Simulation summary

rev-vdW-DF2 on r2SCAN+rVV10 geometries run on Mn adatom on a free-standing graphene sheet with a C monovacancy edged by 3 N dopants, one on each rim site (remark: not checked against measurements; assumes that the spin changes freely; leaving the opening costs more) finished: barrier to pass through the sheet from where it lands = 1.78 eV
RPBE ΔSCF on r2SCAN+rVV10 geometries run on gaseous (tert-butylimido)tris(dimethylamido)tantalum (Ta(NtBu)(NMe2)3), C atom (bonded to 3 H and C; one of 3 alike), isolated, in vacuum (remark: its lab check passed, but lacked some of these elements) finished: core-level C 1s binding energy (from the vacuum level, calibrated to one measured line) = 289.74 eV, core-level C 1s binding-energy shift (relative to C bonded to 4 H in gaseous CH4) = -1.10 eV